Compound	Space group	System	Theory	Remark	Speed of sound (shear waves, polycrystal) [km/s]	Θ_D (elastic) [K]
NaCaClBr2	Cmcm	-	GGA-PBEsol	-	1.613	179.6
CaYSe2	Fd-3m, cubic	-	PET-OMat-S (machine-learned potential)	-	2.693	304.6
B19 MoPt	-	-	GGA-PBEsol	-	3.112	419.7
Ag2AuCu5	Imma, orthorhombic	-	MACE-MPA-0 (machine-learned potential)	-	1.890	260.5
Sr2Zr3O8	C2/m	-	GGA-PBEsol	-	3.148	424.2
Hf2ZrN	Cmmm, orthorhombic	-	GGA-PBEsol	-	2.536	326.1
Re3Pt5	Cmmm, orthorhombic	-	GGA-PBEsol	-	2.615	354.9
PdRuF6	P-3, trigonal	-	SevenNet-0 (machine-learned potential)	-	1.801	246.2
Na2NiH4	I4/mmm	-	r²SCAN	doubtful	3.381	523.7
Cs3H2F	Cmmm	-	SevenNet-0 (machine-learned potential)	-	1.062	110.7
MnIrCoAl	P4222, tetragonal	-	SevenNet-0 (machine-learned potential)	-	2.293	327.4
Li2PbGeS3Se	Cmm2, orthorhombic	Cm ordering, 44% unlike pairs	PET-OMat-S (machine-learned potential)	-	1.504	177.1
Ga5ScN6	Pmm2, orthorhombic	-	GGA-PBEsol	-	3.836	559.8
CsSnBiBr6	P-31m, trigonal	-	PET-OMAD-S+D3(BJ) (machine-learned potential)	-	0.618	63.16
Ni9ZnSb2	P4/mmm	-	GGA-PBEsol	-	2.971	433.2
Ga4PAs3	Amm2, orthorhombic	-	GGA-PBEsol	-	3.004	354.0
Fe9Al2In	P-3m1	-	GGA-PBEsol	-	2.775	403.6
In2GaAl2P5	I-4m2, tetragonal	-	GGA-PBEsol	-	3.259	384.4
Co5Al4Ge	P4/mmm	-	GGA-PBEsol	-	3.734	551.3
ScIn3AlN5	Imm2, orthorhombic	-	r²SCAN	-	3.232	445.4
CaLa3Pt2Si2	P1, triclinic	-	PET-MAD-S 1.6 (machine-learned potential)	-	1.681	191.8
PtSn	Pm-3m, cubic	-	GGA-PBEsol	doubtful	0.571	73.56
Sr2AuAsO6	C2/m, monoclinic	-	r²SCAN	-	2.511	355.2
Mg2AgGaTe3Se	Cm, monoclinic	-	r²SCAN	-	1.830	196.0